Calculated properties

| Crystal | Space group | System | Theory | Remark | Result |
|---|---|---|---|---|---|
| Al3PdZr3Si2 | P-62m, no. 189 | - | hybrid DFT (HSE06) | - | DOS near E_F (about ±0.2 eV) 0.509 states/eV per atom; isotropic shear modulus μ (Hill approximation) 60.64 GPa; E_Hill 159.3 GPa; elastic tensor component C11 194.6 GPa; elastic tensor component C12 111.5 GPa; elastic tensor component C13 114.1 GPa |
| W2S3Te | P3m1, no. 156 | +1% uniaxial strain along [11-20] | rVV10 | - | min. optical phonon freq. at Γ (imag. as negative) 22.79 1/cm |
| ZrSc2Se4 | Cmmm, no. 65 | - | DFT-PBEsol | without LO-TO splitting | highest Γ-point phonon frequency 271 1/cm |
| Mg4LaGe3 | P4/mmm, no. 123 | - | DFT (LDA) | - | DOS near E_F (about ±0.2 eV) 0.332 states/eV per atom |
| TaMoCN | Pmn21 | - | DFT-PBEsol | - | Debye temperature Θ_D from the average sound velocity 609.7 K |
| Pt2NiV | P4/mmm, no. 123 | - | r2SCAN+rVV10 | - | heat of formation -0.45 eV/atom |
| Ge2ClF5 | I4mm | - | hybrid DFT (HSE06) | - | V/N 18.4 Å^3/atom |
| Rb2H2S | I4/mmm, no. 139 | - | PET-OMAD-S (machine-learned potential) | without LO-TO splitting | highest Γ-point phonon frequency 4039 1/cm |